Computed values

crystal & case & method & remark & E$_{vac}$ − E$_{VBM}$ [eV] \\
\hline
WSeTe & atomically thin sheet, -1% in-plane uniaxial strain perpendicular to the shortest lattice vector & DFT-PBEsol & - & 4.8 \\
GeAs$_{2}$STe$_{3}$ & atomically thin sheet & DFT (LDA) & doubtful & 5.1 \\